DFT results

* La$_4$N$_3$F$_3$ in P2/m, No. 10: PBE directionally averaged hole effective mass (harmonic mean) 1.606 mₑ
* GeSi2N4 in Pm: PBE directionally averaged hole effective mass (harmonic mean) 1.108 mₑ
* LiNbO3-type magnesium metasilicate: r2SCAN directionally averaged hole effective mass (harmonic mean) 1.797 mₑ
* indium germanate in Fd$\bar{3}$m, No. 227, ε$_{biax}$ = +3.6% in the (001) plane: PBEsol (remark: doubtful) directionally averaged hole effective mass (harmonic mean) 1.153 mₑ
* In$_3$BP$_4$ in P$\bar{4}$3m, No. 215, at a pressure of 1.5 GPa: GLLB-SC directionally averaged hole effective mass (harmonic mean) 0.495 mₑ
* Al4GaInN6 in Cm: LAK (remark: doubtful) directionally averaged hole effective mass (harmonic mean) 1.066 mₑ
* GeSi$_7$C$_8$ in P3m1, No. 156: GLLB-SC directionally averaged hole effective mass (harmonic mean) 0.700 mₑ
* layered perovskite Na$_2$La$_2$Ti$_3$O$_{10}$: WC (remark: doubtful) directionally averaged hole effective mass (harmonic mean) 1.642 mₑ
* Mg$_3$ZrHf$_2$O$_9$ (magnesium zirconium hafnium oxide) in P4/mmm, No. 123: PBEsol directionally averaged hole effective mass (harmonic mean) 1.705 mₑ
* arsenic triiodide in R$\bar{3}$, No. 148, at a pressure of 1.5 GPa: PBEsol+D3 directionally averaged hole effective mass (harmonic mean) 0.843 mₑ
* Ca$_2$HfZrO$_6$ (calcium hafnium zirconium oxide) in P4/mmm, No. 123: revPBE (remark: doubtful) directionally averaged hole effective mass (harmonic mean) 1.308 mₑ
* Al$_6$N$_5$P in Cm, No. 8, (001)-plane biaxial strain: -3%, cell clamped out of plane: r2SCAN (remark: doubtful) directionally averaged hole effective mass (harmonic mean) 0.369 mₑ
* GaAlN2 in P3m1, -1.5% biaxial strain in the (0001) plane: PBE+D3(BJ) directionally averaged hole effective mass (harmonic mean) 0.677 mₑ
* Ga$_6$P$_4$SbAs in Pm, No. 6: LDA directionally averaged hole effective mass (harmonic mean) 0.142 mₑ
* B1 rubidium bromide, at a pressure of 3 GPa: PW91+SOC directionally averaged hole effective mass (harmonic mean) 1.113 mₑ
* Na4AuCuP2 in C2/m, -1.5% biaxial strain in the (100) plane: PBE (remark: doubtful) directionally averaged hole effective mass (harmonic mean) 0.479 mₑ